DFT results

| formula | symmetry | case | method | remark | isotropic hyperfine constant a(²⁵Mg) [MHz] | ²⁵Mg axial hyperfine parameter b (A∥ = a + 2b) [MHz] |
|---|---|---|---|---|---|---|
| MgO | Fm-3m | C on O's site, charge +2, spin 1, about C2v symmetry, nucleus: Mg with 5 O at 2.01 to 2.14 Å and 1 C at 2.29 Å, 2.29 Å from the atom with the most spin, mean of 2 alike | DFT-HSE06 | this charge is never the stable one; the isotropic part lacks core polarization | -5.13 | -1.03 |